cubic WTl2Br6 (Fm-3m, no. 225) was studied in GGA-PBEsol, where its formation energy equals -0.72 eV/atom.